{"compound": "amorphous gallium zinc oxide with an atomic Ga:Zn ratio of 1:2", "system": "Ga atom (with a share of the trapped electrons; neighbours O at 1.83, 1.85 and 1.88 Å; nearest metal Zn at 2.70 Å; 1.62 Å from the defect) at an O vacancy (charge 0; the missing O was bonded to 1 Ga and 2 Zn; nearest metals Zn at 1.6 Å, Zn at 1.6 Å, Ga at 1.6 Å, Zn at 3.3 Å and Zn at 3.4 Å)", "method": "HSE06 ΔSCF on r2SCAN geometries", "remark": "not checked against measurements; a learned potential made the glass", "Ga 2p core-level binding energy shift relative to the Ga average in the defect-free film [eV]": -0.61}
{"compound": "antipolar orthorhombic (Pbca) ZrO2 with Se on 1.56% of the anion sites", "system": "σ = 0, Zr32O63Se supercell", "method": "r2SCAN+rVV10", "remark": "not checked against measurements", "shortest pseudocubic lattice parameter [Å]": 5.057, "median of the three pseudocubic lattice parameters [Å]": 5.098, "largest pseudocubic lattice parameter [Å]": 5.284}
{"compound": "Co substituting for Al at the Σ5 (210)[001] symmetric tilt grain boundary in CsCl-type NiAl", "system": "most stable site, one solute atom per 0.73 nm²", "method": "r2SCAN meta-GGA", "d_min(Co-Ni) at the Co solute [Å]": 2.51, "d_min(Co-Al) at the Co solute [Å]": 2.64, "Bader partial charge of the Co impurity atom [e]": -0.29, "Hirshfeld magnetic moment of the Co solute [Bohr magnetons]": 1.77, "Voronoi cell volume of the Co solute [Å^3]": 13.5}
{"compound": "wurtzite AlN", "space_group": "P63mc", "system": "C on N's site next to Li on Al's site, charge -2, spin 1/2, about C3v symmetry, nucleus: Al with 4 N at 1.83 to 1.91 Å, 4.88 Å from the atom with the most spin, mean of 3 alike", "method": "HSE06 hybrid DFT", "remark": "the isotropic part lacks core polarization", "²⁷Al isotropic hyperfine coupling constant [MHz]": 2.73, "²⁷Al anisotropic hyperfine constant b (A∥ = a + 2b) [MHz]": 0.43}